First-principles data

Within GGA-PBEsol, AgInSn<sub>2</sub> [P4/mmm, #123] is found to have a formation energy from the elements of 0.00 eV per atom.
Hf<sub>2</sub>ZrS<sub>4</sub>Se<sub>2</sub> [P3m1, #156] was studied in HSE06+D3(BJ), where its formation energy from the elements equals -1.76 eV per atom.
Within AM05, KScSe<sub>2</sub> [R-3m, #166] is found to have a formation energy from the elements of -1.71 eV per atom.
Within r²SCAN, LaAgZnGa<sub>2</sub> [I-4m2, #119] is found to have a formation energy from the elements of -0.53 eV per atom.
Within HSE06, YPdZnSi2 [I-4m2] (remark: doubtful: it includes the strain energy of another functional's geometry) is found to have a formation energy from the elements of -0.84 eV per atom.
Sr<sub>2</sub>Na<sub>2</sub>AsPO<sub>8</sub> [Amm2, #38] was studied in r²SCAN, where its formation energy from the elements equals -2.53 eV per atom.
TlAlNP [Pmc2<sub>1</sub>, #26] was studied in PET-OMAD-S (machine-learned potential), where its formation energy from the elements equals -0.20 eV per atom.
Sr2AgGa3 [Pmm2] was studied in optB88-vdW (remark: doubtful: it relaxed to a cell whose proportions differ from the given one's by over 8%), where its formation energy from the elements equals -0.48 eV per atom.
Within LDA, ordered Zr<sub>2</sub>Si<sub>0.75</sub>Ge<sub>0.25</sub> [P422, #89] (remark: doubtful: it includes the strain energy of another functional's geometry) is found to have a formation energy from the elements of -0.82 eV per atom.
Within r²SCAN, Al3NPAs [P3m1] is found to have a formation energy from the elements of -0.64 eV per atom.
Within SevenNet-l3i5 (machine-learned potential), Li<sub>2</sub>PtIn [F-43m, #216] is found to have a formation energy from the elements of -0.59 eV per atom.
Within GGA-PBEsol, MoFeCoPb [F-43m] is found to have a formation energy from the elements of 0.50 eV per atom.
Within HSE06, Ta<sub>4</sub>GaGeC<sub>2</sub> [P-6m2, #187] (remark: doubtful: it includes the strain energy of another functional's geometry) is found to have a formation energy from the elements of -0.62 eV per atom.
SrTaN<sub>2</sub> [R-3m, #166] was studied in BEEF-vdW, where its formation energy from the elements equals -0.98 eV per atom.
Within r²SCAN, In2AlGaS4 [P1] is found to have a formation energy from the elements of -0.82 eV per atom.
Within r2SCAN+D3(BJ)-ATM, Mg<sub>2</sub>ScWS<sub>3</sub>O<sub>3</sub> [P1, #1] is found to have a formation energy from the elements of -2.04 eV per atom.